crystal	case	method	remark	result
the gas-phase dissociative electron attachment e⁻ + IrCp2 → IrCp + Cp⁻	-	r2SCAN-D4//ωB97X-D3(BJ)	not checked against measurements	thermochemical threshold energy at 0 K 2.74 eV
H-covered Ge(001)-2×1	reaction H* + H* → H2(g) (recombinative desorption) with one atom from each of two neighbouring top atoms that aren't dimerised (GeH-H and SnH-H), 2.56 nm² cell	transition-state theory on RPBE//r2SCAN+rVV10	r2SCAN+rVV10 missed its lab check on barriers; a lower path may exist	log10 of the rate constant of crossing the barrier in s⁻¹ (300 °C) 2.2; log10 of the rate constant of crossing the barrier in s⁻¹ (400 °C) 4.0; log10 of the rate constant of crossing the barrier in s⁻¹ (500 °C) 5.3
Ir(111)-(2×2)-O (θ = 1/4, fcc sites)	N atom (bonded to 2 C and Ti; one of 2 alike) of intact adsorbed Ti(NMe2)4, adsorption density 0.98 nm⁻²	r2SCAN ΔSCF on r2SCAN+rVV10 geometries	not checked against measurements; partly dissociated, with a bond stretched by over 18%	core-level N 1s binding-energy shift (relative to N bonded to 2 C and Ti in gaseous Ti(NMe2)4, after adding the adsorbate-free surface's work function) 0.33 eV; initial-state part of the N 1s shift (relative to N bonded to 2 C and Ti in gaseous Ti(NMe2)4, after adding the adsorbate-free surface's work function) 2.12 eV; final-state (screening) part of the N 1s shift (relative to N bonded to 2 C and Ti in gaseous Ti(NMe2)4, after adding the adsorbate-free surface's work function) -1.79 eV
protolytic elimination of HF from RuOF$_{4}$ + HCl to form RuOClF$_{3}$ in the gas phase	-	ωB97X-D3(BJ)	-	Ru-Cl distance (new bond in the first product) 2.20 Å; Ru-Cl Mayer bond order (new bond in the first product) 1.06; Hirshfeld charge on the Ru in the first product 0.91 e; H-F distance (new bond in the second product) 0.93 Å; H-F Mayer bond order (new bond in the second product) 0.97
SiH$_{4}$_ads → SiH$_{3}$_ads + H_ads on silicon-terminated tetragonal WSi$_{2}$(112)	-	RPBE//rev-vdW-DF2	-	energy of the transition state relative to the gas-phase reactant 0.70 eV
diamond cubic silicon	substitutional Pt atom (PtSi), total magnetic moment 0 μB for q = 0 and 1 μB for q = -1	DD-r2SCAN	the spin is unsure; the carrier changes its orbital on the way; such barriers missed their lab check, and real ones can be far lower	Marcus capture barrier (electron capture at charge 0) 0.05 eV
β-phase Si$_{3}$N$_{4}$(0001) at coverages of 6.0 NH$_{2}$ nm⁻² and 6.0 NH nm⁻²	reaction N-SiH3* + N → N-SiH2* + NH (hydrogen abstraction by a radical; following N-H* + SiH3(NiPr2) → N-SiH3* + HNiPr2; the grafted Si is bonded to one NH of the surface), simulation box cross-sectional area: 1.50 nm2	r2SCAN+rVV10	not checked against measurements; no other adsorption site was searched	adsorption energy before reaction (negative if bound) -0.12 eV
CaF2-type cobalt disilicide	P atom occupying a Co lattice site (PCo)	DFT (PBEsol)	not checked against measurements	relaxation volume 6.7 Å³; slope of the formation energy with tensile biaxial strain in the (001) plane -63 meV/%; slope of the formation energy with tensile strain under uniaxial stress along [100] -20 meV/%
SiO$_{2}$ on (110) silicon (model 2)	Si atom (bonded to 1 H at 1.49 Å and 3 Si at 2.28 to 2.34 Å; 2.1 Å into the Si from the interface) in a stack	HSE06 ΔSCF	atoms' shifts narrowly missed their lab check; one small model of the interface; the frozen core made Si's shifts 12% too large in test molecules	core-level Si 2p binding-energy shift (relative to the mean line inside the Si) -0.06 eV
bare anatase TiO2(101)	surface O atom (bonded to 3 Ti; 0.6 Å below the surface's top heavy atom; one of 6 alike)	r2SCAN+rVV10	-	shortest bond length O-Ti 1.97 Å; longest bond length O-Ti 1.99 Å
4H-polytype SiC, (000-1) surface with bilayer steps, remaining dangling bonds terminated by H	reaction NH3(g) → NH2* + H* (dissociative adsorption; NH2 goes to the Si atom and H to the C atom) at an atom of a step's edge and a top atom bonded to it (bare Si and bare C), slab model with a 2.62 nm² lateral cell	RPBE//r2SCAN+rVV10	r2SCAN+rVV10 missed its lab check on barriers	activation barrier (from the adsorbed state) 0.49 eV; transition-state energy (relative to the separated reactants) -0.23 eV; reverse barrier 2.29 eV
HfO$_{2}$:Nd (Pca2₁, 12.5% cation-site substitution, 3.12% of O sites vacant for charge balance)	σ = 0, Hf$_{28}$Nd$_{4}$O$_{62}$ SQS (one configuration), monodomain, direction 1 = longest axis, direction 3 = +P defined from the fluorite structure	hybrid DFT (HSE06)	not checked against measurements; the polar phase is strongly distorted	piezoelectric constant e33 -0.43 C/m²; piezoelectric constant e31 -0.57 C/m²; piezoelectric constant e32 -0.64 C/m²; piezoelectric constant e15 0.11 C/m²; piezoelectric constant e24 0.61 C/m²